DFT results

crystal & space group & method & incompressibility [GPa] \\
\hline
rhombohedral LaScAlGaO6 & R3 & GGA-PBEsol & 179 \\